| formula | symmetry | method | volume [Å³ per atom] |
|---|---|---|---|
| Y₃Sb₃V₂O₁₄ | No. 5 | PBE+U | 13 |
| In₃P₂As | No. 25 | GGA-PBEsol | 26 |